Simulation summary

When a surface W atom (bonded to H and 10 W; level with the adsorbate-free surface's top heavy atom; one of 3 alike) beside reacted SiH2(NEt2)2 (split into C8H21N2Si (on W) and H (on W)) on clean (110) surface of tungsten (at a coverage of 0.67/nm²) is calculated with r2SCAN+rVV10 (remark: other products may be lower), the bond length W-H is 2.03 Å, the shortest bond length W-W is 2.69 Å and the longest bond length W-W is 3.14 Å.